DFT results

* clean (111) surface of copper, C atom (bonded to 2 H and 2 C; one of 2 alike) of intact adsorbed (1,3-cyclohexadiene)(methylcyclopentadienyl)iridium, θ = 0.67 nm⁻²: r2SCAN ΔSCF on r2SCAN+rVV10 geometries (remark: not checked against measurements; partly dissociated, with a bond stretched by over 18%) initial-state part of the C 1s shift (relative to C bonded to 2 H and 2 C in gaseous Ir(MeCp)(chd), after adding the adsorbate-free surface's work function) 1.72 eV